Calculated properties

amorphous In-Ga-Zn oxide (In:Ga:Zn = 2:3:1), O atom (bonded to 1 In and 2 Ga; 3.29 Å from the defect) at an O vacancy with one H 2.5 Å away (charge -1; as H on metal; the missing O was bonded to 2 In, 1 Ga and 1 Zn; the metals nearest to the vacant site are In at 1.6 Å, Ga at 1.7 Å, Zn at 2.3 Å, In at 2.6 Å and In at 3.5 Å); HSE06 on r²SCAN geometries (remark: such values missed their lab check; a learned potential made the glass; metals trap two of the electrons, and in HSE06 such forms are almost never as stable as charge +1); quadrupole coupling C_Q of ¹⁷O: 5.04 MHz